Simulation summary

r2SCAN+rVV10 predicts that Cs4IrH6 [R-3c, #167] has a mean Bader basin volume (Cs) of 51.6 Å³, a mean Bader basin volume (Ir) of 20.3 Å³ and a mean Bader basin volume (H) of 12.6 Å³. r2SCAN predicts that HfFeRh4Zn2 [P4/mmm, #123] has a mean Bader basin volume (Hf) of 11.8 Å³, a mean Bader basin volume (Fe) of 10.5 Å³, a mean Bader basin volume (Rh) of 17.2 Å³ and a mean Bader basin volume (Zn) of 11.1 Å³. r2SCAN gives Sc3Ag2 [P4/mmm, #123] a mean Bader basin volume (Sc) of 15.5 Å³ and a mean Bader basin volume (Ag) of 28.4 Å³. r2SCAN+U gives Ca2CuIrO6 [P-1] a mean Bader basin volume (Ca) of 11.2 Å³, a mean Bader basin volume (Cu) of 9.1 Å³, a mean Bader basin volume (Ir) of 10.5 Å³ and a mean Bader basin volume (O) of 12.2 Å³. r2SCAN+rVV10 predicts that C10H8ClMnN3O2 [P-1, #2] has a mean Bader basin volume (Mn) of 11.2 Å³, a mean Bader basin volume (C) of 9.5 Å³, a mean Bader basin volume (O) of 17.5 Å³, a mean Bader basin volume (N) of 12.1 Å³, a mean Bader basin volume (H) of 6.2 Å³ and a mean Bader basin volume (Cl) of 32.1 Å³. r2SCAN predicts that BaSr8Ca3 [P-31m, #162] has a mean Bader basin volume (Ba) of 54.1 Å³, a mean Bader basin volume (Sr) of 49.4 Å³ and a mean Bader basin volume (Ca) of 54.4 Å³. r2SCAN gives Rb6OsF12 [R-3, #148] a mean Bader basin volume (Rb) of 27.5 Å³, a mean Bader basin volume (Os) of 10.6 Å³ and a mean Bader basin volume (F) of 18.6 Å³. r2SCAN+rVV10 predicts that ordered GeSe0.25S0.75 [P-1, #2] has a mean Bader basin volume (Ge) of 18.7 Å³, a mean Bader basin volume (Se) of 26.4 Å³ and a mean Bader basin volume (S) of 24.3 Å³. r2SCAN+rVV10 predicts that C8H12Ag2N4O6S [C2/c, #15] has a mean Bader basin volume (Ag) of 20.5 Å³, a mean Bader basin volume (C) of 9.2 Å³, a mean Bader basin volume (O) of 16.6 Å³, a mean Bader basin volume (N) of 12.4 Å³, a mean Bader basin volume (H) of 4.1 Å³ and a mean Bader basin volume (S) of 3.5 Å³. r2SCAN predicts that Zr2MnNi2 [Immm] has a mean Bader basin volume (Zr) of 15.3 Å³, a mean Bader basin volume (Mn) of 15.2 Å³ and a mean Bader basin volume (Ni) of 17.5 Å³. r2SCAN gives YFe6Si6 [P6/mmm, #191] a mean Bader basin volume (Y) of 13.1 Å³, a mean Bader basin volume (Fe) of 11.3 Å³ and a mean Bader basin volume (Si) of 14.6 Å³. r2SCAN+rVV10 gives Ni5SbTe2 [I4/mmm, #139] a mean Bader basin volume (Ni) of 11.9 Å³, a mean Bader basin volume (Sb) of 16.3 Å³ and a mean Bader basin volume (Te) of 29.6 Å³. r2SCAN+rVV10 predicts that Tl2UNpS6 [P2_1/c, #14] has a mean Bader basin volume (Tl) of 29.3 Å³, a mean Bader basin volume (U) of 17.4 Å³, a mean Bader basin volume (Np) of 19.0 Å³ and a mean Bader basin volume (S) of 28.2 Å³. r2SCAN predicts that ordered Hf0.5Zr1.5Sb [P-4m2, #115] has a mean Bader basin volume (Hf) of 18.9 Å³, a mean Bader basin volume (Zr) of 17.9 Å³ and a mean Bader basin volume (Sb) of 31.2 Å³. r2SCAN gives La4Ru2Rh [Fdd2, #43] a mean Bader basin volume (La) of 23.5 Å³, a mean Bader basin volume (Ru) of 28.8 Å³ and a mean Bader basin volume (Rh) of 28.9 Å³. r2SCAN+U predicts that TlZnCrF6 [P312, #149] has a mean Bader basin volume (Tl) of 31.9 Å³, a mean Bader basin volume (Zn) of 8.8 Å³, a mean Bader basin volume (Cr) of 7.5 Å³ and a mean Bader basin volume (F) of 15.2 Å³.